Simulation summary

## hydroxylated cubic bixbyite In2O3(111) (initial bridging OH density 3.4 nm⁻²) at an adsorbed HCl coverage of 0.6 nm⁻², surface unit cell of 1.78 nm²
r2SCAN+rVV10 results
remark: a rebuilt layer, which a real surface needn't reach; from a provisional projection
mean ICOHP per Cl–In bond, added Cl with 2 In neighbours: -2.70 eV
ICOBI bond index of the Cl–In bonds, averaged over added Cl with In coordination number 2: 0.38